compound	space group	system	functional	remark	result
Sr2Pd2In3	C2/m	(001) facet, 20.9-Å-thick slab	rMS-RPBEl	-	workfunction 3.44 eV
SrMnF5	C2/c	Br replacing F (site 1 of 3), substituted fraction x = 1/20	PBEsol	not the ground state	ΔE_sub 2.70 eV
InAl2PSb2	P3m1	(11-20) facet, 6.4-Å-thick slab	HSE06	-	E_surf 0.52 J m⁻²
Zr6PS9Te2	-	sheet, close pair	HSE06	doubtful: it includes the strain energy of another functional's geometry	pair interaction energy (negative = attractive) -1.160 eV